Zr6C2N (space group P42/mnm), (100) surface by DFT-r2SCAN → surface energy per unit area 2.2 J/m^2
orthorhombic lithium scandium silicide LiScSi2 (space group Pnma) by DFT-r2SCAN → formation energy from the elements -0.5 eV/atom